According to v2-sregTM, a neutral Ti vacancy defect (next to 2 Ag, 7 Cu and 3 Ti) in Ti3AgCu4 (space group Pmm2) (simulation box of 32 atoms) has a D(E) averaged from about 0.4 eV below to about 0.4 eV above E_F of 0.844 states/eV per atom.
At the BLYP level, a neutral interstitial H atom in CaNi4Sb2 (space group P4_2/mnm) (simulation box of 28 atoms) shows a D(E) averaged from about 0.4 eV below to about 0.4 eV above E_F of 0.815 states/eV per atom.
At the HSE level, CaPtAl (space group P4/nmm) shows a D(E) averaged from about 0.4 eV below to about 0.4 eV above E_F of 0.373 states/eV per atom.
At the r²SCAN level, a substitutional N impurity at the O site in LaIrSbO6 (space group P312) (sublattice concentration 1/18) shows a D(E) averaged from about 0.4 eV below to about 0.4 eV above E_F of 0.242 states/eV per atom, a spin polarization near E_F of -42.65 %, a total magnetization of the cell of 2 Bohr magnetons and a highest spin magnetic moment among all atomic sites of 0.518 Bohr magnetons.